formula, system, theory, remark, "distance from the Cl atom to its nearest neighbour, Ti (charge +3) [Å]"
tetragonal O3PbTi, chlorine in an interstitial position (Cl(i)), r2SCAN, the guest may have taken a host atom's site; this charge state isn't settled, 2.46